compound	space group	functional	result
CsMgCuSe2	Cmme	PBEsol	static permittivity 9
Na₃F₂Cl	No. 164	WC	mean electron mass 0.52 m_e
SrPdH₄	No. 71	LDA	hole mass (harmonic mean over directions) 0.645 m_e; shear modulus (Hill average) 19.59 GPa; Young's modulus (Hill average) 51.38 GPa; Poisson's ratio (Hill average) 0.311; longitudinal speed of sound in a polycrystal 3.853 km/s
HfNbMo2	Fm-3m	PBEsol	elastic Debye temperature 274.5 K